First-principles data

Formula; Space group; Case; Functional; Remark; Result
Cs₂NbSBr₅; I4mm, no. 107; neutral Br vacancy (V(Br)) (site 1 of 2), 36 atoms/cell; r²SCAN; -; "average outward movement of the atoms coordinating the defect site 0.169 Å; largest atomic shift in the host crystal 0.227 Å"
TmPtP; P-6m2; (11-20) surface, 4.1 Å film; r²SCAN; -; magnetization M 0.53 μB/atom
Zr4IrGa; I422; neutral Zr-on-Ir antisite, 24-atom cell, from the pure elements; PET-OMAD-S (machine-learned potential); -; defect formation enthalpy ΔHf 2.22 eV
MgTe(100) slab; P4₂/mnm, no. 136; 11.6 Å thick; HSEsol; doubtful: it includes the strain energy of another functional's geometry; surface formation energy 0.22 J m⁻²
La₄Pd₂Ag₅(100) slab; P2/m, no. 10; 22.1 Å thick; HSE06; -; electron work function 3.40 eV
orthorhombic ZnSiN₂; -; Sn-for-Zn substitution (Sn(Zn)), 1 out of 8; B3PW91; doubtful; calculated largest gap near EF 2.615 eV
ordered MgIn₀.₅Al₁.₅O₄; C2/m, no. 12; neutral Al vacancy (V(Al)) (4-fold site), 28 atoms per supercell, pure elements as reference; r²SCAN; -; defect formation enthalpy ΔHf 12.75 eV
Ti₃VCo₄; P4/mmm, no. 123; Mg-for-Ti substitution (Mg(Ti)) (14-fold site), 1 out of 12; PBEsol; -; "density of states within about 0.4 eV of the Fermi energy 1.082 states/eV per atom; spin polarization P close to the Fermi level 23.54 %; maximum spin magnetic moment on a single atom 1.086 μ_B"